Simulation summary

Q: What does PET-MAD-S 1.6 (machine-learned potential) give for Fr3Cs3H2Cl4 in C2/m, No. 12 (remark: without LO-TO splitting)?
A: The highest Γ-point phonon frequency is 529 cm-1.

Task: estimate the DFT-PBEsol result for WMoRuNi in Pmm2, No. 25 (remark: without LO-TO splitting).
Answer: highest Γ-point phonon frequency 243 cm-1

Task: estimate the MACE-MPA-0 (machine-learned potential) result for Nb4AuC2S in P-6m2 (remark: without LO-TO splitting).
Answer: highest Γ-point phonon frequency 479 cm-1

Task: estimate the SevenNet-l3i5 (machine-learned potential) result for AgTlGeH6 in P312 (remark: without LO-TO splitting).
Answer: highest Γ-point phonon frequency 1189 cm-1

Task: estimate the PET-MAD-S 1.6 (machine-learned potential) result for Sn2Cd4SeTe5 in P3m1, No. 156 (remark: without LO-TO splitting).
Answer: highest Γ-point phonon frequency 135 cm-1

Task: estimate the DFT-PBEsol result for Sr2Au3Ge in R-3m (+1.5% biaxial strain in the (0001) plane, other dimensions held) (remark: without LO-TO splitting).
Answer: highest Γ-point phonon frequency 145 cm-1

Task: estimate the DFT-PBEsol result for CdSnPAs in I2_12_12_1, No. 24 (+2% biaxial strain in (100), no Poisson relaxation) (remark: without LO-TO splitting).
Answer: highest Γ-point phonon frequency 300 cm-1

Task: estimate the MACE-MPA-0 (machine-learned potential) result for BaNiPF in P4/nmm (remark: doubtful: it relaxed to a cell whose proportions differ from the given one's by over 8%; without LO-TO splitting).
Answer: highest Γ-point phonon frequency 405 cm-1

Task: estimate the DFT-PBEsol result for YbHgSn in P6_3mc, No. 186 (remark: without LO-TO splitting).
Answer: highest Γ-point phonon frequency 142 cm-1

Task: estimate the DFT-r2SCAN result for Sr2SnPbSi in Pm, No. 6 (-1.2% (010) biaxial strain) (remark: without LO-TO splitting).
Answer: highest Γ-point phonon frequency 292 cm-1

Task: estimate the PET-OMAD-S (machine-learned potential) result for NbCu2Al3 in P4/mmm, No. 123 (remark: without LO-TO splitting).
Answer: highest Γ-point phonon frequency 303 cm-1

Task: estimate the HSE06+D3 result for ZrSSe in P21/m (-0.75% biaxial strain in the (100) plane) (remark: without LO-TO splitting).
Answer: highest Γ-point phonon frequency 325 cm-1

Q: What does MACE-MPA-0 (machine-learned potential) give for CsPbInCl6 in P312, No. 149 (remark: without LO-TO splitting)?
A: The highest Γ-point phonon frequency is 252 cm-1.

Task: estimate the DFT-HSE06 result for Ti3ReNi2 in P4/mmm, No. 123 (+3% [100] uniaxial strain) (remark: without LO-TO splitting).
Answer: highest Γ-point phonon frequency 337 cm-1

Q: What does N12 give for RhSn2 in Fm-3m, No. 225 (remark: without LO-TO splitting)?
A: The highest Γ-point phonon frequency is 164 cm-1.

Q: What does PET-OMAD-S (machine-learned potential) give for LaAgPt2Al2 in Cccm (remark: without LO-TO splitting)?
A: The highest Γ-point phonon frequency is 369 cm-1.

Q: What does DFT-PBEsol give for Be5Zn in F-43m, No. 216 (remark: without LO-TO splitting)?
A: The highest Γ-point phonon frequency is 881 cm-1.

Task: estimate the DFT-PBEsol result for Ba2BiNbO6 in C2/m (remark: without LO-TO splitting).
Answer: highest Γ-point phonon frequency 738 cm-1

Q: What does DFT-r2SCAN give for Rb2TeO2F4 in I4/m (-2.4% uniaxial strain along [001]) (remark: without LO-TO splitting)?
A: The highest Γ-point phonon frequency is 837 cm-1.

Task: estimate the HISS result for Cu2InAlS4 in I-42m, No. 121 (-1.5% [001] uniaxial strain) (remark: without LO-TO splitting).
Answer: highest Γ-point phonon frequency 464 cm-1

Q: What does PET-OMAD-S (machine-learned potential) give for Sr2PtZn in R3m, No. 160 (remark: without LO-TO splitting)?
A: The highest Γ-point phonon frequency is 196 cm-1.

Q: What does DFT-PBEsol give for Fe2Rh in Fd-3m, No. 227 (remark: without LO-TO splitting)?
A: The highest Γ-point phonon frequency is 361 cm-1.

Task: estimate the MACE-MPA-0 (machine-learned potential) result for Zr5Zn in P-62m (+0.75% shear strain between [1-100] and [11-20]) (remark: without LO-TO splitting).
Answer: highest Γ-point phonon frequency 153 cm-1

Task: estimate the SevenNet-0+D3(BJ) (machine-learned potential) result for BaHfN2O8 in C2/m, No. 12 (remark: without LO-TO splitting).
Answer: highest Γ-point phonon frequency 1088 cm-1